Computed values

AgPtMo₂ [Pmm2] / RPA@r2SCAN / ΔHf: 0.10 eV atom⁻¹
Ag₄CaBaS₄ [C2/m] / LDA / average volume per atom: 20.8 Å3/atom